DFT results

Compound; System; Theory; Remark; net GPC (Mo, 100 °C) [atoms/nm²]; net GPC (Mo, 200 °C) [atoms/nm²]; net GPC (Mo, 300 °C) [atoms/nm²]; net GPC (Mo, 400 °C) [atoms/nm²]
thermal atomic layer deposition of molybdenum on Mo(110) from bis(cyclopentadienyl)molybdenum dihydride with (CH3)2NNH2 as the co-reactant; doses: 10 Pa for 2 s then 100 Pa for 10 s, with 5 s purges; a mean-field microkinetic model on optB88-vdW//rev-vdW-DF2 (worse than guessing on published processes); "this model missed its lab check; the model has no sink for the precursor's carbon, so any that stays limits growth; no growth of Mo, with solid C favoured; that may be false, as this functional puts deposition too far uphill"; 0.00; 0.00; 0.00; 0.00